First-principles data

[DFT-PBEsol] dihafnium silicide (Hf2Si) [P-62m], (10-10)-oriented surface, thickness t = 6.3 Å: electronic density of states near the Fermi level (within about 0.2 eV) = 1.325 states/eV per atom
[DFT-r2SCAN] Au3Ag7Al [P3]: lattice parameter a = 5.716 angstrom, cell length c = 7.028 angstrom
[DFT-HSE06] Ta7Mo (100) [I4/mmm], thickness t = 11.5 Å (remark: doubtful: it includes the strain energy of another functional's geometry): specific surface energy = 2.66 J/m^2
[MGGAC] PdNiGe [P4/nmm], Mo at the Pd position, doped with 12.5% molybdenum: electronic density of states near the Fermi level (within about 0.4 eV) = 0.374 states/eV per atom
[DFT-r2SCAN] YCo2P2 (100) [P4/nmm], thickness t = 7.7 Å: work function Φ = 4.09 eV
[DFT-PBEsol] Zr3TiNi4Ge4 [P-43m]: bulk modulus K = 153 GPa
[DFT (LDA)] Ca2PbSnO6 [P2_1/c] (remark: doubtful: it includes the strain energy of another functional's geometry): formation energy = -2.43 eV atom⁻¹
[PET-OMat-S (machine-learned potential)] Ca2Rh3Al [R-3m], neutral Al-on-Ca antisite defect, supercell size: 24 atoms, reference: pure elements: formation enthalpy = 0.31 eV
[DFT-PBEsol] Pd3CuIn2 (110) [P4/mmm], thickness t = 9.2 Å: calculated band gap Eg = 0.00 eV
[BEEF-vdW] La2RuNi3Si4 [P-4m2], Fe at the Ru position, 1-in-4 replacement (remark: doubtful: it includes the strain energy of another functional's geometry): ΔE_sub = 0.82 eV
[DFT-HSE06] Hf2RuSi2 (100) [P4/mbm], thickness t = 12.5 Å: calculated band gap Eg = 0.00 eV
[DFT-HSE06] Co2Pd2Ni5 [C2/m]: net magnetization = 0.99 μ_B/atom
[DFT-PBEsol] IrRh3 (110) [Pmmm], thickness t = 4.4 Å: specific surface energy = 2.49 J/m^2
[DFT-PBEsol] AgZn4 [I4/m]: bulk modulus K = 98 GPa
[DFT-HSE06] CsAlSe2 [C2/c]: lattice parameter a = 7.924 angstrom, unit-cell parameter b = 12.82 angstrom, cell length c = 6.061 angstrom, D_calc = 3.708 g/cm^3, ⟨dNN⟩ = 2.753 angstrom, lattice parameter β (conventional cell) = 112.4 deg
[PET-OMat-S (machine-learned potential)] Mn4Ru4Rh4SiGe3 [P-43m]: bulk modulus K = 213 GPa